- cadmium metagermanate ilmenite (R-3): HSE06 (remark: or more) smallest HSE06 direct gap between the first and second conduction bands near the band edge 3 eV
- Ga₄Al₂O₉ (C2/m), carriers: electrons: HSE06 smallest HSE06 direct gap between the first and second conduction bands near the band edge 0.62 eV, min[E_CB2(k) − E_CB1(k)] for k near the CBM (HSE06, up to 5 eV) 0.62 eV
- corundum-type indium oxide (R-3c): HSE06 (remark: or more) smallest HSE06 direct gap between the first and second conduction bands near the band edge 3 eV
- beta-tellurium trioxide: HSE06 (remark: or more) smallest HSE06 direct gap between the first and second conduction bands near the band edge 3 eV